Mn2NF (R-3m) by LAK (remark: not the ground state) => density of states within about 0.2 eV of the Fermi energy 0.718 states/eV per atom, average vF 2.254 10⁵ m/s, spin polarisation of the electronic states near the Fermi level -24.56 %, largest atomic spin magnetic moment 3.441 μ_B
W4GaAlC2 (P-6m2), +1% uniaxial strain along [0001] by PBE => density of states within about 0.2 eV of the Fermi energy 0.601 states/eV per atom, energy difference ΔE with respect to the unstrained lattice 0.810 meV per atom, applied uniaxial stress (σ > 0 for tension) 1.586 GPa
PdRu3GeSi3 (Pm) by r2SCAN => density of states within about 0.2 eV of the Fermi energy 0.444 states/eV per atom
rock-salt scandium bismuthide, +1% [111] uniaxial strain, lateral dimensions fixed by PBE => density of states within about 0.2 eV of the Fermi energy 0.196 states/eV per atom, average vF 6.369 10⁵ m/s, energy difference ΔE with respect to the unstrained lattice 0.786 meV per atom, applied uniaxial stress (σ > 0 for tension) 0.879 GPa